First-principles data

With HISS, we obtain for the (11-20) surface of Ga2BP3 (P3m1) (5.4 Å film) a calculated lowest direct band-gap energy E_dir of 0.961 eV.
Calculations on an atomically thin sheet of CuC₂NH₂Br (P1̄, No. 2) (2-layer slab) with PBEsol yield a calculated lowest direct band-gap energy E_dir of 1.046 eV.
Calculations on In3Al2P4As (Imm2) with vdW-DF2 yield a calculated lowest direct band-gap energy E_dir of 1.315 eV.
Calculations on a (100)-oriented surface of Ag₂GaBO₄ (I4̄, No. 82) (film thickness 9.7 Å) with HSE06 yield a calculated lowest direct band-gap energy E_dir of 2.457 eV.